Calculated properties

According to r²SCAN-D4/SMD//B3LYP-D4, HF₂⁻-induced cleavage of the In-O bond in the In(OH)₂(H₂O)-OSn(OH)₃ cluster model of an In, Ga, Zn or Sn oxide (e.g. IGZO or ITO), in aqueous solution (microsolvated by 3 extra waters, 1 mol/L etchant, metal binds the entering ligand first) (remark: this method missed its lab check; includes the metal's uptake of water; the metal may hold too few waters; forms with a further bridge, which can be much lower, were left out) has a G_rel of the reactant complex (RC) at 25 °C, with the infinitely separated reactants set to zero of -107.7 kJ/mol, a Gibbs free energy difference ΔG at 25 °C of transition state 1 (In-F formation accompanied by H transfer) with respect to the sum of the isolated reactants of -89.2 kJ/mol, a ΔG of the first intermediate (bond unbroken, new non-aqua ligand on the metal) vs. separated reactants at 25 °C of -134.8 kJ/mol, a Gibbs energy of the second transition state relative to the separated reactants, In–F forms and In–O breaks, 25 °C of -103.9 kJ/mol, a Gibbs free energy of the second intermediate (bond intact, new non-water ligand on the metal) relative to the separated reactants at 25 °C of -159.1 kJ/mol and a G(TS3, In-O breaking) − ΣG(isolated reactants) at 25 °C of -107.3 kJ/mol.
According to PBE0-D3(BJ)/SMD//B3LYP-D4, the aqueous oxidation of the Ge-Ge bond of GeH2(OH)-GeH3 (a cluster model of germanium) by H2O2 with HF (3 further explicit waters, etchant at 1 mol/L, its parts already together, multistep oxidation) (remark: this method missed its lab check) has a G_rel of the reactant complex (RC) at 25 °C, with the infinitely separated reactants set to zero of 12.1 kJ/mol, a Gibbs free energy change for forming the intermediate adduct from the separated reactants at 25 °C of 26.4 kJ/mol, a Gibbs energy of the second transition state relative to the separated reactants (Ge-F forms, Ge-O forms, Ge-Ge breaks, O-O breaks and H transfer, 25 °C) of 109.6 kJ/mol and a Gibbs energy ΔG of the post-reactive complex relative to the reactants at infinite separation (25 °C) of -355.3 kJ/mol.
According to LC-ωPBE-D3(BJ)/SMD//B3LYP-D4, the aqueous cleavage of the Si-Cl bond of Si(SiH3)3-Cl (a cluster model of silicon after a halogen's etch) by acid hydrolysis with H3O⁺ (2 further explicit waters, etchant at 1 mol/L, associative path) (remark: this method missed its lab check; probably too high, as the hydronium must stay beside the bond) has a G_rel of the reactant complex (RC) at 25 °C, with the infinitely separated reactants set to zero of 33.4 kJ/mol, a Gibbs free energy change for forming the intermediate adduct from the separated reactants at 25 °C of 74.6 kJ/mol and a Gibbs energy ΔG of the post-reactive complex relative to the reactants at infinite separation (25 °C) of 75.0 kJ/mol.
According to DLPNO-CCSD(T)/CBS//B3LYP-D4 plus ωB97M-V/SMD solvation, the aqueous cleavage of the Si-B bond of Si(OH)3-BH3⁻ (a cluster model of boron-doped silicon) by F⁻ (dissociative reaction path, 1 M etchant, 3 added explicit waters) (remark: this method missed its lab check; continuum solvation is poor at so high a charge) has a G_rel of the reactant complex (RC) at 25 °C, with the infinitely separated reactants set to zero of 36.2 kJ/mol, a Gibbs free energy of the first transition state (H transfer) relative to the separated reactants at 25 °C of 157.3 kJ/mol, a free energy of INT1 (bond still intact) relative to isolated reactants at 25 °C of 55.1 kJ/mol, a free energy at 25 °C of the second activated complex (3 hydrogen transfers) relative to the sum of the individual reactant free energies of 95.2 kJ/mol, a Gibbs energy of the second reaction intermediate referenced to the infinitely separated reactants (after bond scission, with no group in its place, 25 °C) of 55.8 kJ/mol and a free energy of the Si–F bond-forming transition state TS3 relative to the isolated reactants at 25 °C of 84.3 kJ/mol.
At the ωB97M-V/C-PCM//B3LYP-D4 level, the wet chemical oxidation of the Si-Ge bond in SiGe (cluster model SiF₃-Ge(SiH₃)₃) by aqueous H₂O₂ (3 more waters included explicitly, 1 mol dm⁻³ etchant, oxidation proceeds stepwise) (remark: this method missed its lab check) shows a G_rel of the reactant complex (RC) at 25 °C, with the infinitely separated reactants set to zero of 29.5 kJ/mol, a Gibbs free energy difference ΔG at 25 °C of transition state 1 (Si-O formation accompanied by H transfer) with respect to the sum of the isolated reactants of 33.8 kJ/mol, a Gibbs free energy change for forming the intermediate adduct from the separated reactants at 25 °C of 41.9 kJ/mol, a Gibbs free energy change from the free reactants to the second transition state (Ge–O bond forms as the Si–Ge and O–O bonds break and hydrogen is transferred) at 25 °C of 67.2 kJ/mol and a Gibbs energy ΔG of the post-reactive complex relative to the reactants at infinite separation (25 °C) of -418.5 kJ/mol.
According to LC-ωPBE-D3(BJ)/SMD//B3LYP-D4, the Si(NH₂)₃-NH₂ + NH₃ reaction in water (Si–N bond breaking, silicon nitride cluster model) (extra explicit waters: 3, etchant: 1 M, mechanism: associative) (remark: this method missed its lab check) has a G_rel of the reactant complex (RC) at 25 °C, with the infinitely separated reactants set to zero of 17.3 kJ/mol, a first transition-state free energy referenced to the reactants at infinite separation (silicon–nitrogen bond formation, 25 °C) of 59.1 kJ/mol, a free energy of intermediate 1 (adduct) at 25 °C with respect to the separated reactants of 55.4 kJ/mol, a relative Gibbs energy of TS2 (hydrogen transfer, 25 °C, separated reactants as zero) of 59.1 kJ/mol, a G(INT2, adduct) − G(separated reactants) at 25 °C of 54.9 kJ/mol and a relative Gibbs energy of the third transition state (hydrogen transfer, 25 °C, separated reactants = 0) of 63.3 kJ/mol.
According to DLPNO-CCSD(T)/CBS//B3LYP-D4 plus ωB97M-V/SMD solvation, the aqueous cleavage of the Si-O bond of Si(OH)3-OH by water (helped by NH3) (3 further explicit waters, etchant at 1 mol/L, associative path) (remark: this method missed its lab check) has a G_rel of the reactant complex (RC) at 25 °C, with the infinitely separated reactants set to zero of 27.4 kJ/mol, a first transition-state free energy referenced to the reactants at infinite separation (silicon–oxygen bond formation, 25 °C) of 64.4 kJ/mol, a free energy of intermediate 1 (adduct) at 25 °C with respect to the separated reactants of 58.9 kJ/mol, a G(INT2, adduct) − G(separated reactants) at 25 °C of 50.1 kJ/mol, a Gibbs free energy of the third intermediate (adduct) relative to the separated reactants at 25 °C of 59.3 kJ/mol and a ΔG‡ of TS4 (Si–O bond scission) measured from the separated reactants at 25 °C of 64.9 kJ/mol.
At the LC-ωPBE-D3(BJ)/SMD//B3LYP-D4 level, the cleavage of the Si–O bond by aqueous F⁻ in the SiH₂(GeH₃)-OH cluster model of SiGe (extra explicit waters: 3, etchant: 1 M, mechanism: associative) (remark: this method missed its lab check) shows a G_rel of the reactant complex (RC) at 25 °C, with the infinitely separated reactants set to zero of 23.9 kJ/mol and a Gibbs free energy change for forming the intermediate adduct from the separated reactants at 25 °C of 38.1 kJ/mol.
At the LC-ωPBE-D3(BJ)/SMD//B3LYP-D4 level, the reaction SiF₃-OZr(OH)₃ + H2O (aqueous Si–O cleavage, Zr silicate cluster model) (extra explicit H2O: 3, medium: pure water, mechanism: associative) (remark: this method missed its lab check; includes the metal's uptake of water; the metal may hold too few waters; forms with a further bridge, which can be much lower, were left out) shows a G_rel of the reactant complex (RC) at 25 °C, with the infinitely separated reactants set to zero of -37.9 kJ/mol, a Gibbs free energy difference ΔG at 25 °C of transition state 1 (Si-O formation accompanied by H transfer) with respect to the sum of the isolated reactants of -18.3 kJ/mol, a free energy of intermediate 1 (adduct) at 25 °C with respect to the separated reactants of -48.8 kJ/mol, a free energy at 25 °C of the second activated complex (2 hydrogen transfers) relative to the sum of the individual reactant free energies of -3.3 kJ/mol, a G(INT2, adduct) − G(separated reactants) at 25 °C of -33.5 kJ/mol and a free energy of the Si–O bond-forming transition state TS3 relative to the isolated reactants at 25 °C of -7.8 kJ/mol.
At the ωB97M-V/SMD//B3LYP-D4 level, the cleavage of the Si–Ge bond by aqueous F⁻ in the Si(OH)₃-Ge(SiH₃)₃ cluster model of SiGe (extra explicit waters: 3, etchant: 1 M, mechanism: associative) (remark: this method missed its lab check) shows a G_rel of the reactant complex (RC) at 25 °C, with the infinitely separated reactants set to zero of 14.7 kJ/mol, a first transition-state free energy referenced to the reactants at infinite separation (silicon–fluorine bond formation, 25 °C) of 37.2 kJ/mol, a free energy of intermediate 1 (adduct) at 25 °C with respect to the separated reactants of 17.5 kJ/mol, a Gibbs energy at 25 °C of the second transition state, where the silicon–germanium bond breaks, referenced to infinitely separated reactants of 19.6 kJ/mol, a Gibbs free energy of the second intermediate (bond cleaved, new group on the central atom) relative to the separated reactants at 25 °C of -25.3 kJ/mol and a relative Gibbs energy of the third transition state (hydrogen transfer, 25 °C, separated reactants = 0) of 4.4 kJ/mol.
According to ωB97M-V/C-PCM//B3LYP-D4, H₂O₂-mediated oxidation of the silicon model compound Si(SiH₃)₃–H at the Si–H bond in aqueous solution (2 more waters included explicitly, 1 mol dm⁻³ etchant, oxidation proceeds stepwise) (remark: this method missed its lab check) has a G_rel of the reactant complex (RC) at 25 °C, with the infinitely separated reactants set to zero of 34.1 kJ/mol, a first transition-state free energy referenced to the reactants at infinite separation (silicon–oxygen bond formation, 25 °C) of 133.3 kJ/mol, a Gibbs free energy change for forming the intermediate adduct from the separated reactants at 25 °C of 126.9 kJ/mol, a Gibbs free energy of TS2 (H–O bond formation, Si–H and O–O bond cleavage) relative to the separated reactants at 25 °C of 145.4 kJ/mol and a Gibbs energy ΔG of the post-reactive complex relative to the reactants at infinite separation (25 °C) of -379.9 kJ/mol.
According to LC-ωPBE-D3(BJ)/SMD//B3LYP-D4, the aqueous reaction SiF₂NH(SiH₂NH)₃ (ring cluster model of silicon nitride) + H₃PO₄ with Si–N cleavage at SiF₂-NH (extra explicit waters: 3, etchant: 1 M, mechanism: associative) (remark: this method missed its lab check) has a G_rel of the reactant complex (RC) at 25 °C, with the infinitely separated reactants set to zero of 23.2 kJ/mol, a Gibbs free energy difference ΔG at 25 °C of transition state 1 (Si-O formation accompanied by H transfer) with respect to the sum of the isolated reactants of 45.7 kJ/mol, a free energy of intermediate 1 (adduct) at 25 °C with respect to the separated reactants of -15.7 kJ/mol, a G(INT2, adduct) − G(separated reactants) at 25 °C of -11.8 kJ/mol, a Gibbs energy at 25 °C of the second transition state, where the silicon–nitrogen bond breaks, referenced to infinitely separated reactants of 24.8 kJ/mol and a Gibbs energy ΔG of the post-reactive complex relative to the reactants at infinite separation (25 °C) of -42.4 kJ/mol.